At the r2SCAN meta-GGA level, Sc₄CS₂ (space group Cmmm, #65) shows an average volume per atom of 18.4 Å^3/atom.
At the r2SCAN+rVV10 level, rocksalt HfN (space group Fm3̄m, #225) shows a magnetic moment of 0.00 μ_B/atom.
At the HSE06 hybrid DFT level, Mn3O4 (space group I41/amd) shows a formation energy from the elements of -1.97 eV per atom. In the lab, it shows a formation enthalpy of -1387.2 kJ/mol, or -2.0539 eV/atom (α, 298 K).
According to r2SCAN+U, a (110) slab of NbCuO₃F (space group P1̄, #2) has an IP of 8.47 eV.
According to r2SCAN meta-GGA, a (101) slab of Na₂Se₂O₇ (space group P1̄, #2) has a γ_surf of 0.22 J m⁻².
At the r2SCAN+D4 level, Ta2NbSe2S4 (space group Cm) shows a calculated density of 6.52 g/cc, an energy above the convex hull of competing phases of 10 meV/atom and a N(EF) of 0.20 per eV per atom.
At the HSE06 with spin-orbit coupling level, ZnHg₃S₄ (space group P4̄3m, #215) shows a calculated energy gap of 1.04 eV.
According to r2SCAN meta-GGA, a neutral O vacancy defect (VO) in ScNiSr₂PO₃ (space group P4/nmm, #129) (oxygen-rich environment) has a defect formation energy of 6.04 eV.
At the r2SCAN meta-GGA level, LiCuVO4 (space group Imma) shows a Debye-averaged speed of sound of 3.78 km/s, a maximum speed of sound in any direction of 7.83 km/s, a minimum sound velocity over all directions of 2.77 km/s, a polycrystalline specific acoustic impedance ρv_L of 27.4 MRayl and a κ_min (Cahill, 300 K) of 1.29 W/(m·K).
At the r2SCAN+rVV10 level, tellurobismuthite (Bi₂Te₃) (nonmagnetic calculation) shows a formation energy from the elements of -0.27 eV per atom. Experimentally, Bi2Te3 (hexagonal, R-3m) has a formation enthalpy of -78.7 kJ/mol, or -0.163 eV/atom (298 K).
According to r2SCAN meta-GGA, PdCu₃O₆ (space group P2/m, #10) (remark: the magnetic order is undecided) has a largest local moment of 0.76 μ_B, a saturation magnetic polarisation Js of 0.28 T and an absolute spin polarisation at the Fermi level of 39 %.
At the HSE06 hybrid DFT level, Ge3Sb2O9 (space group P63/m) shows a magnetic moment of 0.00 μ_B/atom.
According to r2SCAN+U, a (0001) slab of Ni₅O₈ (space group R3̄m, #166) has a γ_surf of 1.01 J m⁻².
At the r2SCAN meta-GGA level, Pd₄RbAs₂ (space group Cmmm, #65) shows a calculated density of 7.45 g/cc, an energy above the convex hull of competing phases of 25 meV/atom, a cohesive energy of the solid of 3.70 eV per atom and a N(EF) of 0.66 per eV per atom.
At the r2SCAN meta-GGA level, CuF (space group Fm3̄m, #225) shows a formation energy from the elements of -0.95 eV per atom.
According to RPA, on RPBE's structures, a (110) slab of Pd₂B (space group Pnnm, #58) (sites: 1) has a RPA adsorption energy of H of -0.26 eV.
At the r2SCAN+U+rVV10 level, PtVO4 (space group I41md) shows a bulk modulus B of 269 GPa.
At the r2SCAN meta-GGA level, a (114) slab of SnGe₂Si (space group I4̄2d, #122) (remark: may be polar) shows a γ_surf of 1.05 J m⁻².
According to r2SCAN+rVV10, Be₂GeSiN₄ (space group I4̄, #82) has an electron effective mass for density of states calculations of 0.64 m_0, a hole density-of-states effective mass of 2.66 m_0, a minimum interband spacing to the next-higher band over near-edge electron states of 0.00 eV, a lightest principal electron mass of 0.31 m_0, a m*e along the heaviest axis of 0.45 m_0 and an energy separation between the CBM and the opposite-spin conduction band edge of 0.00 eV.
At the r2SCAN+rVV10 level, ScCoTe (space group F4̄3m, #216) shows an average volume per atom of 18.0 Å^3/atom.
According to r2SCAN meta-GGA, MgBiSe₂I (space group C2/m, #12) has a formation energy from the elements of -0.88 eV per atom.
At the G0W0@r2SCAN level, Li₂SiF₆ (space group P321, #150) shows a calculated electronic energy gap Eg in the G0W0 approximation of 14.45 eV.
According to r2SCAN meta-GGA, a (100) slab of IrTi₅ (space group Cmmm, #65) has an E_vac − EF of 3.59 eV.
At the a search for surface states (r2SCAN+rVV10) level, Ag3SbTe3 (space group R-3) (remark: may differ on a face or cut of like energy) shows a calculated intrusion of empty surface bands into the bulk gap of 0.18 eV, a calculated energy by which filled surface states extend into the bandgap of 0.00 eV and a calculated energy range of the band gap covered by surface states of 0.18 eV.